Q: What does r2SCAN give for CrK2O4 (Cmcm) (same cell size and shape as Ag2CrO4)?
A: The lowest optical-branch frequency at the BZ center (negative for an imaginary mode) is -171.6 1/cm.

Q: What does PBE+D3(BJ) give for InNaBr4 (P3m1)?
A: The lowest optical-branch frequency at the BZ center (negative for an imaginary mode) is 32.09 1/cm.

Task: estimate the MACE-MPA-0 (machine-learned potential) result for FeMgTe2 (P-4m2) (remark: not the ground state).
Answer: lowest optical-branch frequency at the BZ center (negative for an imaginary mode) 55.28 1/cm

Task: estimate the PET-OMat-S (machine-learned potential) result for In2Zr4CN (P-3m1).
Answer: lowest optical-branch frequency at the BZ center (negative for an imaginary mode) 57.17 1/cm

Task: estimate the PET-MAD-S 1.6 (machine-learned potential) result for SnGeO4 (Cmmm) (under biaxial strain of +1% in the (001) plane).
Answer: lowest optical-branch frequency at the BZ center (negative for an imaginary mode) 140.0 1/cm

Task: estimate the r²SCAN+D3(BJ)-ATM result for AlSc4N5 (C2/m).
Answer: lowest optical-branch frequency at the BZ center (negative for an imaginary mode) 202.4 1/cm, average ε∞ 8.776 and zero-frequency electronic refractive index (directional average) 2.962

Task: estimate the PET-OMat-S (machine-learned potential) result for PbGeSi2O8 (P3m1).
Answer: lowest optical-branch frequency at the BZ center (negative for an imaginary mode) -183.3 1/cm

Q: What does PBEsol give for Li2GeMoO6 (R-3) (shear strain of +4.5% between the [11-20] and [1-100] directions)?
A: The lowest optical-branch frequency at the BZ center (negative for an imaginary mode) is 102.5 1/cm, the average ε∞ is 6.197 and the zero-frequency electronic refractive index (directional average) is 2.489.

Task: estimate the PBE result for AlZnAu (F-43m).
Answer: lowest optical-branch frequency at the BZ center (negative for an imaginary mode) 150.2 1/cm

Q: What does SevenNet-0 (machine-learned potential) give for ε-FeSi (P213)?
A: The lowest optical-branch frequency at the BZ center (negative for an imaginary mode) is 116.8 1/cm.

Task: estimate the optB86b-vdW result for NaTl-type GaLi.
Answer: lowest optical-branch frequency at the BZ center (negative for an imaginary mode) 167.1 1/cm

Task: estimate the PET-MAD-S 1.6+D3(BJ) (machine-learned potential) result for MgGeN2 (P3m1) (shear strain of +2.25% between the [1-100] and [0001] directions).
Answer: lowest optical-branch frequency at the BZ center (negative for an imaginary mode) 168.5 1/cm

Q: What does MACE-MPA-0 (machine-learned potential) give for Cu5In3O4 (C2/m)?
A: The lowest optical-branch frequency at the BZ center (negative for an imaginary mode) is -55.05 1/cm.

Task: estimate the r2SCAN result for Cs2PdCl4 (P4/mmm).
Answer: lowest optical-branch frequency at the BZ center (negative for an imaginary mode) 55.01 1/cm

Q: What does PBEsol give for löllingite-type RuAs2 (at 16 GPa)?
A: The lowest optical-branch frequency at the BZ center (negative for an imaginary mode) is 133.2 1/cm.

Q: What does PET-OMat-S (machine-learned potential) give for CuAl2-type FeZr2 (under uniaxial strain of +0.5% in the [100] direction)?
A: The lowest optical-branch frequency at the BZ center (negative for an imaginary mode) is 83.50 1/cm.